Simulation summary

We ran r2SCAN+rVV10 on a Si atom (in SiH3; bonded to 3 H, and to N of the surface) of reacted SiH4 (split into SiH3 (on N) and H (on Ga)) on bare (10-10) face of GaN (surface concentration Γ = 1.01 nm⁻²) (remark: other products may be lower) and found that its shortest Si–H bond length is 1.48 Å, its d_max(Si–H) is 1.55 Å, its interatomic distance of the Si-N bond (adsorbate to substrate) is 1.73 Å and its perpendicular height above the outermost heavy atom of the adsorbate-free substrate is 1.6 Å.
We ran r2SCAN+rVV10 on a Si atom (bonded to 2 H, and to O of the surface) of intact adsorbed SiH2 on (0001) surface of α-quartz (SiO2) with 9.7 geminal silanol groups per nm² (surface concentration Γ = 0.70 nm⁻²) and found that its shortest Si–H bond length is 1.50 Å, its d_max(Si–H) is 1.51 Å, its interatomic distance of the Si-O bond (adsorbate to substrate) is 1.93 Å and its perpendicular height above the outermost heavy atom of the adsorbate-free substrate is 1.5 Å.